DFT results

Al2SbAs (P4/mmm), +2.4% uniaxial strain along [110]; r²SCAN+SOC; volume 21 Å³/atom
NOClF₄ (I4cm, #108); r²SCAN+D3(BJ)-ATM; volume 14 Å³/atom
BeZnTe₂ (I4̄2d, #122); r²SCAN; volume 25 Å³/atom
Ti₆HfV₂In₃ (Cmmm, #65); r²SCAN; volume 18 Å³/atom
Al3BN2Sb2 (Cm); HSE03; volume 16 Å³/atom
SnPb4Ge5 (R3m); PET-MAD-S 1.6 (machine-learned potential); volume 32 Å³/atom
Sc2RuIr (P4/mmm); OFR2; volume 16 Å³/atom
GaAl₄N₂As₃ (R3m, #160), biaxially strained by -0.75% in the (0001) plane; r²SCAN+SOC; volume 17 Å³/atom
La2Ni2SiP (P-6m2); PBEsol; volume 19 Å³/atom
V₂MoRuN₂ (C2, #5); r²SCAN; volume 11 Å³/atom
Be₂MgHgSe₄ (I4̄, #82); PET-OMat-S (machine-learned potential); volume 22 Å³/atom
Y2ZrScP2 (Immm); BEEF-vdW; volume 21 Å³/atom
Sc₂Cd (Cmcm, #63); r²SCAN; volume 23 Å³/atom
Pb2Sn2SeSTe2 (Pm); BLYP; volume 35 Å³/atom
aluminum monotelluride (C2/m, #12); HSE06; volume 25 Å³/atom
SrCaSn2N4 (P4mm); r²SCAN; volume 16 Å³/atom